{"compound": "Ba2ZnO3", "space_group": "C2/c", "system": "species: CO2", "method": "r2SCAN", "exothermicity of the CO2 uptake reaction [eV per molecule]": 2.68, "CO2 mass uptake (step 1) [%]": 11.3}